First-principles data

Q: What does transition-state theory on rev-vdW-DF2//r²SCAN+rVV10 (no better than guessing on published processes) give for the initial uptake of bis(cyclopentadienyl)dihydridomolybdenum with no inhibitor on bare Mo(110) vs. the (0001) face of β-Si3N4 with 6.0 OH and 6.0 NH per nm² (P_prec = 10 Pa) (remark: this method missed its lab check on sticking probabilities; first steps on ideal surfaces, not a film's selectivity; the slab has a lower form; this approach missed its lab check on selectivity; uptake on Mo(110) may be too high)?
A: The log10 of the uptake rate on Mo(110) over that on hydroxylated Si3N4 at 150 °C is 14.2, the log10 of the uptake rate on Mo(110) over that on hydroxylated Si3N4 at 250 °C is 12.3 and the log10 of the uptake rate on Mo(110) over that on hydroxylated Si3N4 at 350 °C is 11.0.